Relaxed structures from a DFT study of Al on Ga's site next to Zn on Ga's site in GaN (P63mc)

They can include metastable forms, forms that only their symmetry keeps from distorting, and reference structures, such as a clean host or a free molecule. Many lattices were held, and may come from another functional. Learned potentials proposed many of the starting structures, and made any amorphous part.

A supercell with the defect (1 Al, 76 Ga, 78 N and 1 Zn atoms, charge -1), relaxed in r2SCAN:
156
Lattice="11.1438 -2.7574 5.1846 -1.592 -8.2721 10.3692 6.3679 -5.5148 -10.3692" pbc="T T T"
N 7.959 -6.433 -8.417
Ga 6.369 -7.354 -7.778
N 6.371 -7.354 -5.826
N 9.555 -7.351 -5.828
N 12.743 -7.353 -5.823
N 4.778 -4.595 -5.833
Ga 6.368 -9.192 -5.172
Ga 4.779 -6.433 -5.186
Ga 7.961 -6.43 -5.188
Ga 11.148 -6.434 -5.185
N 6.365 -9.194 -3.228
N 9.554 -9.189 -3.24
N 12.737 -9.192 -3.232
N 15.92 -9.193 -3.231
N 4.773 -6.431 -3.241
N 7.963 -6.433 -3.241
N 11.145 -6.434 -3.231
N 3.184 -3.675 -3.233
N 6.368 -3.68 -3.228
Ga 4.774 -10.116 -2.562
Ga 7.96 -10.11 -2.573
Ga 11.14 -10.106 -2.588
Ga 14.329 -10.11 -2.592
Ga 6.367 -7.353 -2.576
Ga 9.547 -7.355 -2.591
Ga 12.738 -7.353 -2.593
Ga 15.931 -7.346 -2.606
Ga 4.775 -4.599 -2.589
Ga 7.959 -4.601 -2.586
N 8.017 -10.143 -0.66
N 6.366 -7.293 -0.66
N 6.322 -12.843 -0.622
N 4.713 -10.196 -0.644
N 11.161 -10.109 -0.637
N 14.333 -10.11 -0.641
N 3.186 -7.359 -0.639
N 9.554 -7.352 -0.639
N 12.739 -7.351 -0.639
N 4.765 -4.582 -0.637
N 7.97 -4.585 -0.635
N 11.146 -4.594 -0.636
N 3.177 -1.83 -0.637
Al 4.77 -11.937 -0.01
Ga 7.95 -11.935 -0.006
Ga 11.139 -11.948 -0.004
Ga 14.329 -11.95 0.001
Ga 3.201 -9.212 -0.009
Zn 6.359 -9.203 0.005
Ga 9.542 -9.202 -0.006
Ga 12.743 -9.191 0.002
Ga 4.789 -6.439 -0.006
Ga 7.944 -6.442 -0.005
Ga 11.14 -6.437 -0.001
Ga 14.331 -6.433 -0.003
Ga 3.179 -3.671 0.001
Ga 6.369 -3.682 -0.002
Ga 1.586 -0.901 -0.003
N 4.773 -11.951 1.895
N 14.327 -11.949 1.949
N 9.555 -14.708 1.955
N 7.961 -11.951 1.954
N 11.143 -11.95 1.951
N 3.18 -9.193 1.953
N 6.367 -9.192 2.027
N 9.555 -9.192 1.955
N 12.739 -9.192 1.955
N 1.593 -6.434 1.953
N 4.774 -6.431 1.954
N 7.96 -6.431 1.955
N 11.144 -6.434 1.954
N 3.181 -3.674 1.954
N 6.368 -3.677 1.953
N 9.553 -3.672 1.958
Ga 6.359 -12.856 2.577
Ga 9.548 -12.865 2.589
Ga 12.736 -12.864 2.596
Ga 4.787 -10.111 2.579
Ga 7.949 -10.103 2.588
Ga 11.142 -10.11 2.591
Ga 14.333 -10.113 2.594
Ga 3.188 -7.358 2.588
Ga 6.366 -7.367 2.589
Ga 9.547 -7.356 2.588
Ga 12.736 -7.354 2.592
Ga 1.591 -4.597 2.593
Ga 4.774 -4.599 2.589
Ga 7.96 -4.598 2.591
Ga 11.143 -4.595 2.593
Ga 3.183 -1.835 2.59
Ga 6.371 -1.839 2.591
N 6.363 -12.865 4.536
N 9.548 -12.87 4.545
N 12.72 -12.867 4.546
N 1.59 -10.109 4.546
N 4.767 -10.119 4.55
N 11.145 -10.11 4.547
N 3.184 -7.353 4.545
N 9.552 -7.353 4.546
N 12.736 -7.355 4.546
N 1.592 -4.596 4.545
N 4.776 -4.593 4.544
N 7.963 -4.592 4.547
N 11.145 -4.599 4.546
N 14.366 -15.615 4.566
N 7.968 -10.115 4.557
N 6.367 -7.342 4.557
Ga 12.75 -14.704 5.181
Ga 4.775 -11.95 5.187
Ga 7.957 -11.95 5.182
Ga 11.14 -11.95 5.184
Ga 3.185 -9.192 5.184
Ga 6.366 -9.192 5.168
Ga 9.552 -9.192 5.186
Ga 12.743 -9.197 5.183
Ga 1.59 -6.435 5.186
Ga 4.775 -6.433 5.187
Ga 7.959 -6.432 5.185
Ga 11.145 -6.437 5.183
Ga 3.184 -3.675 5.183
Ga 6.369 -3.678 5.185
Ga 9.556 -3.671 5.185
N 12.736 -14.706 7.137
N 7.958 -11.951 7.138
N 11.14 -11.949 7.138
N 3.184 -9.192 7.139
N 6.366 -9.192 7.132
N 9.553 -9.19 7.14
N 1.588 -6.439 7.134
N 4.772 -6.432 7.142
N 7.96 -6.434 7.14
N 11.144 -6.435 7.136
Ga 9.549 -12.868 7.778
Ga 12.737 -12.865 7.774
Ga 1.592 -10.109 7.778
Ga 4.777 -10.112 7.776
Ga 7.957 -10.11 7.772
Ga 11.145 -10.111 7.774
Ga 3.178 -7.351 7.782
Ga 6.365 -7.355 7.775
Ga 9.552 -7.351 7.777
Ga -0.005 -7.345 7.788
N 4.779 -10.112 9.731
N 7.962 -10.106 9.726
N 11.145 -10.111 9.726
N 3.182 -7.366 9.734
N 6.368 -7.354 9.729
N 9.554 -7.351 9.727
Ga 7.962 -11.943 10.372
Ga 11.144 -11.947 10.374
Ga 3.185 -9.194 10.371
Ga 6.37 -9.191 10.371
Ga 9.554 -9.189 10.368
N 11.143 -11.946 12.328
N 6.373 -9.193 12.327
N 9.552 -9.195 12.31
Ga 7.969 -10.106 12.976
